First-principles data

MoV2TiN4 (P-3m1, no. 164) (P-3m1 atomic arrangement with 18% mixed pairs) was studied in SevenNet-l3i5 (machine-learned potential), where its energy relative to the P3m1 ordering with 9% unlike pairs equals -0.174 meV/atom.